PdMn3 in Pm-3m, #221 by PET-OMat-S (machine-learned potential) -> ΔH_f 0.05 eV atom⁻¹
InAgRh2 in P4/mmm, #123 by RPA@r2SCAN -> ΔH_f -0.07 eV atom⁻¹